Ca$_2$RhNiGe$_2$ [No. 115], neutral nickel vacancy (VNi), 24-atom cell, chemical potentials of the pure elements by r2SCAN -> energy of formation 0.73 eV